Simulation summary

## Li₃AuO₃ in P4₂/mnm, No. 136, electron transport
HSE06 with spin–orbit coupling results
(S²σ/τ)_max at T = 300 K: 12 ×10¹⁰ W/(m K² s)
(S²σ/τ)_max at T = 600 K: 20 ×10¹⁰ W/(m K² s)
(S²σ/τ)_max at T = 900 K: 22 ×10¹⁰ W/(m K² s)

## Ca₃Ga₂O₆ in I4/mmm, No. 139, electron transport
r2SCAN with spin–orbit coupling results
(S²σ/τ)_max at T = 300 K: 3.2 ×10¹⁰ W/(m K² s)
(S²σ/τ)_max at T = 600 K: 9.1 ×10¹⁰ W/(m K² s)
(S²σ/τ)_max at T = 900 K: 15 ×10¹⁰ W/(m K² s)

## BaAu₂GeSeS₃ in P1, No. 1, positive charge carriers (holes)
r2SCAN with spin–orbit coupling results
remark: The undoped crystal's own electrons and holes change the coefficient by 10 μV/K or more up to 10¹⁸ per cm³ at 900 K, and the second set's often at heavier doping and lower temperature too. Those values hang on the gap, and on giving electrons and holes the same relaxation time. r2SCAN usually makes a gap too narrow. HSE06 gives these bands a gap of 1.44 eV
(S²σ/τ)_max at T = 300 K: 3.7 ×10¹⁰ W/(m K² s)
(S²σ/τ)_max at T = 600 K: 9.6 ×10¹⁰ W/(m K² s)
(S²σ/τ)_max at T = 900 K: 16 ×10¹⁰ W/(m K² s)

## PdIn₆Ga₂O₈ in Fm3̄m, No. 225, electron transport
HSE06 with spin–orbit coupling results
max. power factor/τ (Seebeck magnitude ≥ 100 μV/K, T = 600 K): 5.0 ×10¹⁰ W/(m K² s)
max. power factor/τ (Seebeck magnitude ≥ 100 μV/K, T = 900 K): 13 ×10¹⁰ W/(m K² s)

## Sr₃Lu₂O₆ in I4/mmm, No. 139, positive charge carriers (holes)
HSE06 with spin–orbit coupling results
max. power factor/τ (Seebeck magnitude ≥ 100 μV/K, T = 300 K): 13 ×10¹⁰ W/(m K² s)

## BaHfSi₃O₉ in P6̄c2, No. 188, positive charge carriers (holes)
HSE06 with spin–orbit coupling results
(S²σ/τ)_max at T = 300 K: 12 ×10¹⁰ W/(m K² s)
(S²σ/τ)_max at T = 600 K: 24 ×10¹⁰ W/(m K² s)
(S²σ/τ)_max at T = 900 K: 28 ×10¹⁰ W/(m K² s)

## RbTbS₂ in R3̄m, No. 166, electron transport
r2SCAN with spin–orbit coupling results
(S²σ/τ)_max at T = 300 K: 12 ×10¹⁰ W/(m K² s)
(S²σ/τ)_max at T = 600 K: 33 ×10¹⁰ W/(m K² s)
(S²σ/τ)_max at T = 900 K: 59 ×10¹⁰ W/(m K² s)

## LiBeSb in P6₃mc, No. 186, electron transport
HSE06 with spin–orbit coupling results
max. power factor/τ (Seebeck magnitude ≥ 100 μV/K, T = 300 K): 20 ×10¹⁰ W/(m K² s)

## Zn₂Ge₂As₃P in C2, No. 5, positive charge carriers (holes)
HSE06 with spin–orbit coupling results
(S²σ/τ)_max at T = 300 K: 8.4 ×10¹⁰ W/(m K² s)
(S²σ/τ)_max at T = 600 K: 30 ×10¹⁰ W/(m K² s)
(S²σ/τ)_max at T = 900 K: 60 ×10¹⁰ W/(m K² s)

## CaLaBiTe in R3m, No. 160, electron transport
r2SCAN with spin–orbit coupling results
remark: The undoped crystal's own electrons and holes change the coefficient by 10 μV/K or more up to 10¹⁸ per cm³ at 300 K, up to 10¹⁹ at 600 K and up to 10²⁰ at 900 K, and the second set's often at heavier doping and lower temperature too. Those values hang on the gap, and on giving electrons and holes the same relaxation time. r2SCAN usually makes a gap too narrow. HSE06 gives these bands a gap of 0.14 eV
(S²σ/τ)_max at T = 300 K: 10 ×10¹⁰ W/(m K² s)
(S²σ/τ)_max at T = 600 K: 27 ×10¹⁰ W/(m K² s)
(S²σ/τ)_max at T = 900 K: 48 ×10¹⁰ W/(m K² s)

## CsBa₂Nb₃O₁₀ in P4/mmm, No. 123, electron transport
r2SCAN with spin–orbit coupling results
(S²σ/τ)_max at T = 300 K: 3.7 ×10¹⁰ W/(m K² s)
(S²σ/τ)_max at T = 600 K: 7.2 ×10¹⁰ W/(m K² s)
(S²σ/τ)_max at T = 900 K: 11 ×10¹⁰ W/(m K² s)

## Cu3TaTe2Se2 in Cmm2, holes
HSE06 with spin–orbit coupling results
(S²σ/τ)_max at T = 300 K: 4.9 ×10¹⁰ W/(m K² s)
(S²σ/τ)_max at T = 600 K: 18 ×10¹⁰ W/(m K² s)
(S²σ/τ)_max at T = 900 K: 33 ×10¹⁰ W/(m K² s)